Calculated properties

Q: What does DFT (PBEsol) give for a supported Ir2 cluster on SiO$_{2}$(101) in the α-cristobalite phase, terminated with 4.9 Si-H groups/nm² (lowest form found, including any reaction with the surface) (remark: the same calculation in r2SCAN+rVV10 missed its lab check; it reacts with the surface, and a lower structure may well be missing)?
A: The excess energy per atom relative to the bulk metal is 2.90 eV and the E$_{b}$/n relative to isolated gas-phase atoms (positive = bound) is 5.47 eV.

Task: estimate the r²SCAN+rVV10 result for a cluster of 5 Co atoms on TiN(111) where the next N layer is replaced in full by NH (lowest form found, unreacted with the surface) (remark: this method missed its lab check; rests on an intact structure that is metastable against reacting with the surface; an idealized termination; the reference is hcp Co, though this method puts fcc lower).
Answer: excess energy per atom relative to the bulk metal 1.87 eV